Simulation summary

DFT (r2SCAN) gives ScBeSi (space group P63/mmc) a compression modulus of 105 GPa.

DFT (r2SCAN) predicts that AlSc4N4 (space group I4/mmm, No. 139) (spin-orbit: if heavy) has a ρph(300 K) along the best-conducting direction (r2SCAN, SOC-corrected where applicable) of 32.17 uOhm cm, a r2SCAN electrical resistivity anisotropy ratio (max/min, including any SOC correction) of 1.20, a phonon contribution to the electrical resistivity at 77 K (Ziman formula) of 3.30 uOhm cm, a d ln ρe-ph/dT at room temperature (r2SCAN, SOC-corrected where applicable) of 0.428 % per K, a τ_Drude (300 K, r2SCAN, SOC-corrected where applicable) of 10.8 fs and a ħω_p (r2SCAN, incl. any SOC correction) of 3.64 eV.